DFT results

formula	space group	theory	calculated band gap [eV]
Sc4As3S	Cmmm	HSE06	0.0